First-principles data

Q: What does DFT-r2SCAN give for intermetallic La3Zn2Al7 (space group R-3m)?
A: The width of hyperbolic range is 0.00 eV and the mean interband ε2 from 800 to 2500 nm is 55.

Q: What does DFT-r2SCAN give for intermetallic Sc4Pt2Cu (space group R-3m)?
A: The width of hyperbolic range is 0.00 eV and the mean interband ε2 from 800 to 2500 nm is 31.

Q: What does DFT-r2SCAN give for intermetallic SrMgCu (space group Immm)?
A: The width of hyperbolic range is 0.00 eV and the mean interband ε2 from 800 to 2500 nm is 38.

Task: estimate the DFT-r2SCAN result for intermetallic Sc3Mg2Rh (space group Cmmm).
Answer: width of hyperbolic range 0.00 eV and mean interband ε2 from 800 to 2500 nm 37

Q: What does DFT-r2SCAN give for Mg12RhIn3 (space group P4/mmm)?
A: The width of hyperbolic range is 0.00 eV and the mean interband ε2 from 800 to 2500 nm is 51.

Q: What does r2SCAN+rVV10 give for ordered Ta1.5Nb0.5Se (space group P4mm)?
A: The width of hyperbolic range is 0.00 eV and the mean interband ε2 from 800 to 2500 nm is 38.

Task: estimate the DFT-r2SCAN result for intermetallic CaPtAu2Ga4 (space group R-3m).
Answer: width of hyperbolic range 0.46 eV and mean interband ε2 from 800 to 2500 nm 28

Task: estimate the DFT-r2SCAN result for intermetallic Zr2WNi (space group P4/mmm).
Answer: width of hyperbolic range 0.00 eV and mean interband ε2 from 800 to 2500 nm 46

Task: estimate the DFT-r2SCAN result for CuAuZn2 (space group Pmmn).
Answer: width of hyperbolic range 0.00 eV and mean interband ε2 from 800 to 2500 nm 20

Task: estimate the DFT-r2SCAN result for intermetallic BaRh3Ga2 (space group P6/mmm).
Answer: width of hyperbolic range 0.00 eV and mean interband ε2 from 800 to 2500 nm 28

Task: estimate the DFT-r2SCAN result for intermetallic Sr2Au3InAl4 (space group P-4m2).
Answer: width of hyperbolic range 0.00 eV and mean interband ε2 from 800 to 2500 nm 29

Task: estimate the DFT-r2SCAN result for intermetallic Nd3Ni2Sn7 (space group Cmmm).
Answer: width of hyperbolic range 0.00 eV and mean interband ε2 from 800 to 2500 nm 46

Task: estimate the DFT-r2SCAN result for Ag4Al7 (space group Cm).
Answer: width of hyperbolic range 0.00 eV and mean interband ε2 from 800 to 2500 nm 69

Q: What does DFT-r2SCAN give for ordered MgIn0.25Ga0.75 (space group P4/mmm)?
A: The width of hyperbolic range is 0.00 eV and the mean interband ε2 from 800 to 2500 nm is 18.

Q: What does DFT-r2SCAN give for intermetallic La8PtZn2 (space group C2/m)?
A: The width of hyperbolic range is 0.00 eV and the mean interband ε2 from 800 to 2500 nm is 54.

Q: What does DFT-r2SCAN give for intermetallic Ba3Ni4Ga2 (space group C2/m)?
A: The width of hyperbolic range is 0.00 eV and the mean interband ε2 from 800 to 2500 nm is 28.